Q: What does r²SCAN give for tetragonal TiMo2Ga2 (space group P4/mbm, no. 127)?
A: The resistivity times mean free path along worst axis is 41.1 ×10⁻¹⁶ Ω m².

Q: What does HSE06 give for tetragonal CsK2Au3 (space group P4/mmm, no. 123)?
A: The calculated band gap with spin-orbit coupling is 0.00 eV.